* SnTiS2Se2, ultrathin sheet, on the lattice of HfSnS2Se2: DFT (PBE) vacuum work function 6.08 eV
* WTa4S10, ultrathin sheet: r2SCAN+SOC vacuum work function 5.97 eV
* FeNiPBr, ultrathin sheet, -0.8% uniaxial strain in its plane, at right angles to a shortest lattice vector: DFT (PBEsol) (remark: doubtful) vacuum work function 4.79 eV
* TiSiTe, ultrathin sheet: HSE06 hybrid DFT (remark: doubtful: this k-mesh is coarse for a metal) vacuum work function 4.87 eV
* HfSeTe, sheet: DFT (PBE) (remark: doubtful) vacuum work function 4.80 eV
* MoSnS4, ultrathin sheet: optB88-vdW vacuum work function 5.78 eV
* ZrHfSe3Te, ultrathin sheet, +0.5% biaxial strain in its plane: DFT (PBEsol) vacuum work function 5.02 eV
* Ta2SiTe2, sheet: PBE+rVV10L vacuum work function 4.48 eV
* NbHfSe4, ultrathin sheet: DFT (PBEsol) vacuum work function 5.04 eV
* MoReS2Se2, ultrathin sheet: DFT-LDA vacuum work function 4.77 eV
* MnPTe3, ultrathin sheet: DFT-LDA vacuum work function 4.54 eV
* SbVSe4, sheet: DFT-LDA (remark: doubtful) vacuum work function 5.35 eV